First-principles data

| Formula | System | Theory | Remark | Result |
|---|---|---|---|---|
| amorphous InGaO_x (In/Ga = 1/5) | O atom (bonded to 1 In and 2 Ga; 1.68 Å from the defect) at an O vacancy (charge +2; the missing O was bonded to 1 In and 3 Ga; nearest metals In at 2.0 Å, Ga at 2.2 Å, Ga at 2.4 Å, Ga at 2.8 Å and Ga at 3.3 Å) | LAK on r2SCAN geometries | such values missed their lab check; a learned potential made the glass; includes a lasting rearrangement of the glass | quadrupole coupling C_Q of ¹⁷O 5.83 MHz |
| reaction RuO(dmpd)* → Ru(dmpd)* + O* on Ru(10-15) | dmpd: 2,4-dimethylpentadienyl | harmonic transition-state theory on RPBE//rev-vdW-DF2 | the barrier may be too low, as DFT didn't follow the whole path | log10 of the forward rate constant in s⁻¹ (200 °C) 8.2; log10 of the forward rate constant in s⁻¹ (300 °C) 9.0; log10 of the forward rate constant in s⁻¹ (400 °C) 9.5; log10 of the backward rate constant in s⁻¹ (300 °C, per site at unit coverages) 3.1 |